bulk La2O3 (space group P-3m1), etch reaction 1/2 La2O3(s) + 3 HCl(g) + pyridine(g) → LaCl3(py)(g) + 1.5 H2O(g) (py = pyridine)
functional: RPBE//r²SCAN+rVV10
remark: only r2SCAN+rVV10 has a lab check's verdict
overall reaction energy per atom removed: -1.62 eV

ScF3(100) at its sixfold site, reaction Sc* + 3 F* + 2 pyridine(g) → Sc vacancy + ScF3(py)2(g) (py = pyridine) at a top Sc atom (originally bonded to 6 F), 1.62 nm² cell
functional: rev-vdW-DF2//r²SCAN+rVV10
remark: not checked against measurements; includes a rearrangement of the surface; the vacancy's form may be peculiar to r2SCAN+rVV10
overall reaction energy per atom removed: 1.84 eV

α-AlF₃(112̄0) surface, reaction Al* + 3 F* + 3 C2H6(g) → Al vacancy + Al(C2H5)3(g) + 3 HF(g) at a top Al atom (originally bonded to 5 F), cell area 1.39 nm²
functional: rev-vdW-DF2//r²SCAN+rVV10
remark: r2SCAN+rVV10 missed its lab check on which materials etch
overall reaction energy per atom removed: 9.51 eV

InF3(01-12), reaction In* + 3 F* + 2 Hacnac(g) → In vacancy + InF(acnac)2(g) + 2 HF(g) (acnac = 4-iminopent-2-en-2-olate) at a top In atom (originally bonded to 6 F), 1.17 nm² cell
functional: ωB97M-V//r²SCAN+rVV10
remark: r2SCAN+rVV10 missed its lab check on which materials etch
overall reaction energy per atom removed: 3.54 eV

fluorinated β-phase Ga₂O₃(010) with 11.6 F per square nanometre, reaction Ga* + 3 F* + 2 CF3COOH(g) → Ga vacancy + GaF(CF3COO)2(g) + 2 HF(g) at a top Ga atom (originally bonded to 3 F and 2 O), cell area 1.37 nm²
functional: rev-vdW-DF2//r²SCAN+rVV10
remark: r2SCAN+rVV10 missed its lab check on which materials etch; the surface is metastable, as it has a lower form
overall reaction energy per atom removed: 3.68 eV

(111) SrF₂, reaction Sr* + 2 F* + HCOOH(g) → Sr vacancy + SrF(HCOO)(g) + HF(g) at a top Sr atom (originally bonded to 7 F), cell area 1.29 nm²
functional: HSE06-D3(BJ)//r²SCAN+rVV10
remark: r2SCAN+rVV10 missed its lab check on which materials etch
overall reaction energy per atom removed: 6.22 eV

fluorinated (110)-oriented rutile SnO₂ with a surface fluorine concentration of 9.3 atoms nm⁻², reaction Sn* + 4 F* + 3 HCOOH(g) → Sn vacancy + SnF(HCOO)3(g) + 3 HF(g) at a top Sn atom (originally bonded to 5 O and 1 F), cell area 1.29 nm²
functional: ωB97M-V//r²SCAN+rVV10
remark: r2SCAN+rVV10 missed its lab check on which materials etch; sensitive to the slab's thickness
overall reaction energy per atom removed: 5.49 eV

fluorinated m-HfO₂(1̄11) with 18.3 F/nm², reaction Hf* + 4 F* + 4 CH3SH(g) → Hf vacancy + Hf(SCH3)4(g) + 4 HF(g) at a top Hf atom (originally bonded to 6 F; already out on the surface, 6.3 Å from its lattice site), on a reconstructed surface, cell area 1.31 nm²
functional: ωB97M-V//r²SCAN+rVV10
remark: r2SCAN+rVV10 missed its lab check on which materials etch; the surface has many rebuilt forms, and lower ones may exist; the surface is metastable, as it has a lower form
overall reaction energy per atom removed: 6.30 eV

MgO bulk (space group Fm-3m), etch reaction MgO(s) + 2 HCl(g) + CH3CN(g) → MgCl2(CH3CN)(g) + H2O(g)
functional: ωB97M-V//r²SCAN+rVV10
remark: only r2SCAN+rVV10 has a lab check's verdict
overall reaction energy per atom removed: 0.39 eV

CoF2(110), reaction Co* + 2 F* + Hacac(g) → Co vacancy + CoF(acac)(g) + HF(g) at a top Co atom (originally bonded to 5 F), 1.25 nm² cell
functional: HSE06-D3(BJ)//r²SCAN+rVV10
remark: r2SCAN+rVV10 missed its lab check on which materials etch
overall reaction energy per atom removed: 3.40 eV

amorphous HfF4, reaction Hf* + 4 F* + 3 H(Me2amd)(g) → Hf vacancy + HfF(Me2amd)3(g) + 3 HF(g) (Me2amd = N,N'-dimethylacetamidinate) at a top Hf atom (originally bonded to 6 F), 1.39 nm² cell
functional: r²SCAN+rVV10
remark: this method missed its lab check on which materials etch; one site of one small amorphous model
overall reaction energy per atom removed: 4.24 eV

PdCl₂ bulk (space group Pnnm), etch reaction PdCl2(s) + Hhfac(g) → PdCl(hfac)(g) + HCl(g)
functional: r²SCAN+rVV10
overall reaction energy per atom removed: 2.50 eV

bare CaO(100), reaction Ca* + 2 CH3OH(g) → Ca vacancy holding 2 H + Ca(OCH3)2(g) at a top Ca atom (originally bonded to 5 O), 1.37 nm² cell
functional: RPBE//r²SCAN+rVV10
remark: r2SCAN+rVV10 missed its lab check on which materials etch
overall reaction energy per atom removed: 1.43 eV

HfF₄(100) with a single extra HfF₄ formula unit, reaction Hf* + 4 F* + 2 H2(g) → HfH2F2(g) + 2 HF(g) at the added Hf atom (originally bonded to 6 F), cell area 1.52 nm²
functional: r²SCAN+rVV10
remark: this method missed its lab check on which materials etch
overall reaction energy per atom removed: 6.62 eV

(100) LiF, reaction Li* + F* + 2 CH3CN(g) → Li vacancy + LiF(CH3CN)2(g) at a top Li atom (originally bonded to 5 F), cell area 1.18 nm²
functional: rev-vdW-DF2//r²SCAN+rVV10
remark: not checked against measurements
overall reaction energy per atom removed: 2.37 eV

CrF₃ bulk (space group R-3c), etch reaction CrF3(s) + Hacac(g) → CrF2(acac)(g) + HF(g)
functional: HSE06-D3(BJ)//r²SCAN+rVV10
remark: only r2SCAN+rVV10 has a lab check's verdict
overall reaction energy per atom removed: 2.68 eV

Ni(111) with an adatom, reaction Ni* + 2 HCl(g) + PMe3(g) → NiCl2(PMe3)(g) + H2(g) at the added Ni atom (originally bonded to 3 Ni), 1.30 nm² cell
functional: rev-vdW-DF2//r²SCAN+rVV10
remark: not checked against measurements; a structure isn't fully relaxed; another spin state is close in energy
overall reaction energy per atom removed: -1.65 eV

(111) CaF₂, reaction Ca* + 2 F* + 2 PMe3(g) → Ca vacancy + CaF2(PMe3)2(g) at a top Ca atom (originally bonded to 7 F), cell area 1.52 nm²
functional: ωB97M-V//r²SCAN+rVV10
remark: not checked against measurements
overall reaction energy per atom removed: 5.07 eV

fluorinated (111) surface of cubic bixbyite Y₂O₃, 3.1 F atoms/nm², reaction Y* + 3 F* + 3 HCOOH(g) → Y vacancy + Y(HCOO)3(g) + 3 HF(g) at a top Y atom (originally bonded to 3 O and 3 F), cell area 1.94 nm²
functional: r²SCAN+rVV10
remark: this method missed its lab check on which materials etch
overall reaction energy per atom removed: 8.11 eV

MnCl₂ bulk (space group R-3m), etch reaction MnCl2(s) + Hacnac(g) → MnCl(acnac)(g) + HCl(g) (acnac = 4-iminopent-2-en-2-olate)
functional: r²SCAN+rVV10
overall reaction energy per atom removed: 2.24 eV

β-ZrF₄(100) decorated with a single ZrF₄ unit, reaction Zr* + 4 F* + 2 Hacnac(g) → ZrF2(acnac)2(g) + 2 HF(g) (acnac = 4-iminopent-2-en-2-olate) at the added Zr atom (originally bonded to 6 F), cell area 1.54 nm²
functional: ωB97M-V//r²SCAN+rVV10
remark: r2SCAN+rVV10 missed its lab check on which materials etch
overall reaction energy per atom removed: 1.85 eV

SnF₄ bulk (space group I4/mmm), etch reaction SnF4(s) + 3 H2(g) → SnH3F(g) + 3 HF(g)
functional: RPBE//r²SCAN+rVV10
remark: only r2SCAN+rVV10 has a lab check's verdict
overall reaction energy per atom removed: 1.10 eV

CdF₂ bulk (space group Fm-3m), etch reaction CdF2(s) + 2 H2(g) → CdH2(g) + 2 HF(g)
functional: rev-vdW-DF2//r²SCAN+rVV10
remark: only r2SCAN+rVV10 has a lab check's verdict
overall reaction energy per atom removed: 2.96 eV

GaF3(01-12) with one added GaF3 unit, reaction Ga* + 3 F* + 2 SiBr4(g) → GaFBr2(g) + 2 SiFBr3(g) at the added Ga atom (originally bonded to 6 F), 2.01 nm² cell
functional: HSE06-D3(BJ)//r²SCAN+rVV10
remark: r2SCAN+rVV10 missed its lab check on which materials etch
overall reaction energy per atom removed: 0.45 eV

CoO bulk (space group Fm-3m), etch reaction CoO(s) + 2 HCl(g) + CO(g) → CoCl2(CO)(g) + H2O(g)
functional: HSE06-D3(BJ)//r²SCAN+rVV10
remark: only r2SCAN+rVV10 has a lab check's verdict; another spin state is close in energy
overall reaction energy per atom removed: 0.50 eV

bulk CuI (space group F-43m), etch reaction CuI(s) + CH4(g) → Cu(CH3)(g) + HI(g)
functional: rev-vdW-DF2//r²SCAN+rVV10
remark: only r2SCAN+rVV10 has a lab check's verdict
overall reaction energy per atom removed: 3.94 eV

CuCl(110), reaction Cu* + Cl* + Hacac(g) → Cu vacancy + Cu(acac)(g) + HCl(g) at a top Cu atom (originally bonded to 3 Cl), 1.60 nm² cell
functional: ωB97M-V//r²SCAN+rVV10
remark: r2SCAN+rVV10 missed its lab check on which materials etch; the whole slab distorted, so it may not be the real surface
overall reaction energy per atom removed: 2.99 eV

CoCl₂(101̄4) with a single extra CoCl₂ formula unit, reaction Co* + 2 Cl* + H(Me2amd)(g) → CoCl(Me2amd)(g) + HCl(g) (Me2amd = N,N'-dimethylacetamidinate) at the added Co atom (originally bonded to 4 Cl), cell area 1.49 nm²
functional: RPBE//r²SCAN+rVV10
remark: r2SCAN+rVV10 missed its lab check on which materials etch; its electronic state is in doubt
overall reaction energy per atom removed: 0.57 eV

bulk NiF2 (space group P42/mnm), etch reaction NiF2(s) + pyridine(g) → NiF2(py)(g) (py = pyridine)
functional: HSE06-D3(BJ)//r²SCAN+rVV10
remark: only r2SCAN+rVV10 has a lab check's verdict
overall reaction energy per atom removed: 1.77 eV

W(110) surface with an adatom, reaction W* + 5 CO(g) → W(CO)5(g) at the added W atom (originally bonded to 4 W), cell area 1.77 nm²
functional: rev-vdW-DF2//r²SCAN+rVV10
remark: not checked against measurements
overall reaction energy per atom removed: -3.87 eV

fluorinated (111) surface of cubic bixbyite In₂O₃, 3.4 F atoms/nm², reaction In* + 3 F* + 3 H2O(g) → In vacancy + In(OH)3(g) + 3 HF(g) at a top In atom (originally bonded to 3 O and 3 F), cell area 1.78 nm²
functional: r²SCAN+rVV10
remark: this method missed its lab check on which materials etch
overall reaction energy per atom removed: 7.54 eV

CuCl₂ bulk (space group C2/m), etch reaction CuCl2(s) + dmpe(g) → CuCl2(dmpe)(g) (dmpe = 1,2-bis(dimethylphosphino)ethane)
functional: r²SCAN+rVV10
overall reaction energy per atom removed: -0.35 eV